Computed values

Q: What does r²SCAN+rVV10 give for orthorhombic RbClO4?
A: The mass density is 3.20 g cm⁻³, the ΔE vs. competing phases is 15 meV per atom and the cohesion energy is 3.01 eV per atom.
Experimentally, it has a density of 3.01 g/cm³.

Q: What does HSE06 hybrid DFT give for rhombohedral PbSb2Te4 (space group R-3m, rhombohedral)?
A: The calculated band gap is 0.5 eV.

Task: estimate the r2SCAN meta-GGA result for YCuS2 (space group Pnma).
Answer: bulk modulus B_0 77 GPa

Task: estimate the phonons at Γ and the response to a field (r²SCAN+rVV10) result for tetragonal MgCdSn2As4 (space group I-4, tetragonal).
Answer: static relative permittivity supplied to AMSET 13.9 and effective polar phonon energy 27 meV